formula; space group; theory; result
Ga₂Sn; No. 227; DFT (r2SCAN); states at Fermi level with spin-orbit coupling 0.44 per eV per atom
Sr2YRuO6; P21/c; DFT (r2SCAN); "mean Bader basin volume (Sr) 16.5 Å³; mean Bader basin volume (Y) 11.8 Å³; mean Bader basin volume (Ru) 9.7 Å³; mean Bader basin volume (O) 13.7 Å³"
Ca4TbO(BO3)3; Cm; DFT (r2SCAN); elastic constant (C46) 4.6 GPa
Zr₂AlB₂; No. 65; DFT (r2SCAN); "reflectance (450 nm) 49 %; reflectance (550 nm) 47 %; reflectance (633 nm) 47 %; reflectance (650 nm) 47 %"
Fr₂SbF₈; No. 12; DFT (r2SCAN); "other spins edge below the valence band top 0.31 eV; other spins edge above the conduction band bottom 2.35 eV"
La3Pd3Zn8; Immm; DFT (r2SCAN); "interband ε2 (0.5 eV) 103; interband ε2 (0.75 eV) 70; interband ε2 (1 eV) 43; interband ε2 (1.25 eV) 32; interband ε2 (1.5 eV) 21; interband ε2 (2 eV) 17"
ordered Sn₀.₅Ge₀.₅S; No. 6; r2SCAN+rVV10; "electron mass (at 5° from the normal to the bc plane) 0.22 m_e; electron mass (along b) 0.33 m_e; electron mass (at 5° from c) 0.62 m_e"
Y8P3SeS4; R-3m; DFT (r2SCAN); "mean Bader basin volume (Y) 15.3 Å³; mean Bader basin volume (P) 30.0 Å³; mean Bader basin volume (Se) 30.3 Å³; mean Bader basin volume (S) 28.1 Å³"
BiHfTe; No. 166; r2SCAN+rVV10; resistivity times mean free path along worst axis 79.7 ×10⁻¹⁶ Ω m²
Sr₃Mg₂Al₄; No. 12; DFT (r2SCAN); "nearest neighbours (Al–Al) 2.74 Å; nearest neighbours (Mg–Al) 2.85 Å; nearest neighbours (Sr–Al) 3.35 Å"
RbAcRhO₃; No. 12; DFT (r2SCAN); magnetic moment 0.00 μB per atom
La₂ScRh₄Si₃; No. 115; DFT (r2SCAN); "reflectance (450 nm) 43 %; reflectance (550 nm) 45 %; reflectance (633 nm) 45 %; reflectance (650 nm) 44 %"
ScHf₅Fe₄; No. 123; DFT (r2SCAN); states at the Fermi level 0.36 per eV per atom
Y₂NiRuAl; No. 44; DFT (r2SCAN); "states at the Fermi level per eV per atom of its element (Y 4d) 0.55; states at the Fermi level per eV per atom of its element (Ni 3d) 0.38; states at the Fermi level per eV per atom of its element (Ru 4d) 0.58; states at the Fermi level per eV per atom of its element (Al 3p) 0.51"
Ca₂MgZnN; No. 123; DFT (r2SCAN); "reflectance (450 nm) 31 %; reflectance (550 nm) 25 %; reflectance (633 nm) 33 %; reflectance (650 nm) 33 %"
Y₃Ag₂Al₄; No. 12; DFT (r2SCAN); "elastic constant (C44) 57.6 GPa; elastic constant (C55) 42.9 GPa; elastic constant (C66) 57.1 GPa; elastic constant (C15) -12.3 GPa; elastic constant (C25) 0.7 GPa; elastic constant (C35) -15.8 GPa"
La2Cu15Al2; R-3m; DFT (r2SCAN); "states at the Fermi level per eV per atom of its element (La 5d) 1.34; states at the Fermi level per eV per atom of its element (La 4f) 0.082; states at the Fermi level per eV per atom of its element (Cu 3d) 0.15; states at the Fermi level per eV per atom of its element (Al 3p) 0.75"
BiHgN; No. 12; r2SCAN+rVV10; "mean Bader basin volume (Bi) 37.4 Å³; mean Bader basin volume (Hg) 35.0 Å³; mean Bader basin volume (N) 18.8 Å³"
LaRu₂In₂B; No. 123; DFT (r2SCAN); volume 18.7 Å³ per atom
barium zinc pyrovanadate; No. 14; DFT (r2SCAN); electron effective mass 6.00 electron masses
Hf₁₀VSnSb₄; No. 97; DFT (r2SCAN); "electrons per atom (filled shells, Sn 5p) 3.1; band centre from the Fermi level (filled shells, Sn 5p) -3.32 eV; electrons per atom (filled shells, Sb 5s) 1.4; band centre from the Fermi level (filled shells, Sb 5s) -10.57 eV; electrons per atom (filled shells, Sb 5p) 3.6; band centre from the Fermi level (filled shells, Sb 5p) -3.99 eV"
Cs₂CdPdCl₆; No. 139; r2SCAN+rVV10 shifted to the HSE06 gap; "refractive index at long wavelengths 2.02; electronic permittivity 4.10; refractive index at 589 nm 2.40; birefringence at long wavelengths 0.026; birefringence at 589 nm 0.309; onset of direct absorption at 1 per μm 2.26 eV"
MgZn₁₄Ga; No. 38; DFT (r2SCAN); volume 14.9 Å³ per atom
LaAu₉Ga₃; No. 12; DFT (r2SCAN); "colour CIELAB (L*) 84; colour CIELAB (a*) 2; colour CIELAB (b*) 7; colour CIELAB (C*) 7"